Calculated properties

| crystal | symmetry | method | result |
|---|---|---|---|
| LiPu$_{4}$F$_{10}$ | #2 | r²SCAN | first-neighbor distance r(Li–F) 2.04 Å; first-neighbor distance r(Pu–F) 2.40 Å |
| Pb$_{2}$SICl | #156 | r²SCAN + spin-orbit coupling | r2SCAN band gap with spin-orbit coupling 1.34 eV |
| LaPtAuIn | #216 | r²SCAN | Im ε$_{inter}$ at ħω = 0.5 eV 65; Im ε$_{inter}$ at ħω = 0.75 eV 43; Im ε$_{inter}$ at ħω = 1 eV 35; Im ε$_{inter}$ at ħω = 1.25 eV 22; Im ε$_{inter}$ at ħω = 1.5 eV 11; Im ε$_{inter}$ at ħω = 2 eV 6.0 |
| Bi$_{2}$PdO$_{5}$ | #62 | r²SCAN | E_above_hull 106 meV/atom; atomization energy per atom 3.77 eV per atom; crystal density 8.42 g/cm³; ΔE$_{f}$ with SOC -0.806 eV per atom |
| HfMoCu | #129 | r²SCAN | ε′(633 nm) 16; imaginary dielectric function ε$_{2}$(633 nm) 24 |
| Nb$_{2}$V$_{2}$GeSi | #99 | r²SCAN | magnitude of e²qQ/h at the Ge site 7.73 MHz; highest nuclear quadrupole resonance frequency of germanium 1.29 MHz; electric field gradient V$_{zz}$ at Si -1.13 ×10²¹ V/m²; asymmetry parameter of the electric field gradient at Si 0.00 |
| Sc$_{4}$W$_{2}$In$_{3}$C$_{3}$ | #15 | r²SCAN | average Bader volume per Sc atom 10.6 Å³; average Bader volume per W atom 17.5 Å³; average Bader volume per In atom 26.9 Å³; average Bader volume per C atom 13.6 Å³ |
| HfFeCoSn | #216 | r²SCAN | average Bader volume per Hf atom 13.5 Å³; average Bader volume per Fe atom 14.3 Å³; average Bader volume per Co atom 14.4 Å³; average Bader volume per Sn atom 18.6 Å³ |